* Cu6 S3 Se1 Te2 (P3m1, No. 156): PET-OMat-S (machine-learned potential) single-crystal elastic constant C44 11.22 GPa
* C2 Si1 Ti1 (P6<sub>3</sub>mc, No. 186), in the HfSiC<sub>2</sub> lattice: GGA-PBEsol theoretical energy band gap 1.16 eV
* ScCu2InO4 (C2/m), +3% uniaxial strain along [001], other dimensions held: GGA-PBEsol (remark: doubtful) shortest Cu nearest-neighbour distance 1.825 angstrom, maximum first-shell bond length around copper 1.834 angstrom
* cubic perovskite CsCaF3 (Pm-3m): GGA-PBE min. optical phonon freq. at Γ (imag. as negative) 81.28 cm^-1, one-third of the trace of the high-frequency dielectric tensor 2.313, n<sub>∞</sub> (orientational average) 1.521, optical birefringence (extraordinary minus ordinary) 0.000